Simulation summary

Y3Pt8Cu (space group Cm), neutral Pt vacancy (site 3 of 4), 36-atom cell by GGA-PBEsol -> average DOS within approximately ±0.4 eV of the Fermi level 0.557 states/eV per atom
CaAuBiSe3 (space group P21/m), (010) surface, 6.0 Å film by HSEsol -> calculated energy band gap 2.51 eV
In2GaPAs2 (space group Pm), V_P^0 defect (next to 3 Ga and 1 In), vs. pure elements, 24 atoms/cell by r²SCAN -> energy of formation 2.82 eV
Chevrel-phase Mo3Se4, Ti_Mo defect, on 1 of 12 sublattice sites by r2SCAN+rVV10 -> substitution energy -1.56 eV
AgBiSTe (space group P4/nmm) by PET-MAD-S 1.6 (machine-learned potential) -> cell volume per atom 25.9 Å^3/atom
Y2Pt (space group Pnma), (001) surface, 8.7 Å film by r²SCAN -> workfunction 2.78 eV
Ti4CoSn (space group P4/mcc), (101) slab, 6.0-Å-thick slab by DFT-LDA -> average DOS within approximately ±0.2 eV of the Fermi level 1.643 states/eV per atom
Sr2ZnPAs (space group Cmc2_1) by HSE (remark: doubtful: it includes the strain energy of another functional's geometry) -> enthalpy of formation -1.07 eV per atom
L21 UNi2In by SevenNet-0 (machine-learned potential) -> cell volume per atom 17.0 Å^3/atom
Re2SSeTe2 (space group P-1), ultrathin sheet, 2-layer by optB88-vdW -> electron affinity 4.13 eV
Hg3Zn2Se2Te3 (space group Cm), Hg_Zn^0 defect (next to 2 Se and 2 Te), vs. pure elements, 30 atoms/cell by r2SCAN+rVV10+SOC (remark: doubtful: it includes the strain energy of another functional's geometry) -> energy of formation 0.70 eV
AuCuSn2 (space group P-3m1), (10-10) slab, 11.0-Å-thick slab by r2SCAN+SOC -> workfunction 4.46 eV
BiSbSeTe2 (space group Cm) by HSE06+D3(BJ) -> calculated energy band gap 0.47 eV
FeCr2Se4 (space group C2/m), (110) slab, 6.8-Å-thick slab by HSE (remark: doubtful: the run may have ended in a false, metastable or unconverged electronic or spin state) -> average DOS within approximately ±0.2 eV of the Fermi level 0.103 states/eV per atom, spin polarisation near the Fermi level 99.94 %, maximum local spin moment 3.232 μB
In5GaSb6 (space group C2) by MACE-MPA-0 (machine-learned potential) (remark: without LO-TO splitting) -> highest-frequency Γ mode without LO–TO splitting 192 cm-1
Ta4MoCr (space group P4/mmm), neutral Mo vacancy, 24-atom cell by r²SCAN -> average DOS within approximately ±0.4 eV of the Fermi level 0.924 states/eV per atom
Cr2RhN (space group P-6m2) by HSE -> average DOS within approximately ±0.4 eV of the Fermi level 0.593 states/eV per atom
MnPt2Al (space group P4/mmm), (110) slab, 4.0-Å-thick slab by DFT-LDA (remark: not the ground state; doubtful) -> spin polarisation near the Fermi level -19.57 %
Ti2HgBr4 (space group C2/m) by r²SCAN -> Voigt–Reuss–Hill shear modulus 9.04 GPa, isotropic Young's modulus in the Voigt–Reuss–Hill (VRH) scheme 22.42 GPa, Poisson's ratio ν_H in the Hill approximation 0.240, v_L (polycrystal) 2.309 km s⁻¹, polycrystalline shear wave velocity 1.350 km s⁻¹
AgCu4Al3 (space group Pmma), B_i^0 defect, 32-atom supercell by r2SCAN+SOC -> average DOS within approximately ±0.4 eV of the Fermi level 0.206 states/eV per atom
Ga2TeS, Si substituting for Ga (next to 1 Ga, 1 S and 2 Te) in a sheet, 1 in 16 by SOGGA (remark: doubtful) -> workfunction 3.67 eV
FeCo7Pd4 (space group P3m1), Zn_Co defect (site 1 of 7), 14.3% Zn doping by GGA-PBEsol -> a-axis length 2.618 Å, lattice constant c 24.80 Å, avg. dopant–NN distance (12 neighbors) 2.604 Å, change in average atomic volume 1.546 %
hexagonal YGaO3 (space group P6_3cm), Re_Ga defect, on 1 of 6 sublattice sites by r²SCAN -> substitution energy 3.92 eV
Sc8RuCu2 (space group C2/m) by PET-OMAD-S (machine-learned potential) -> bulk modulus K 77 GPa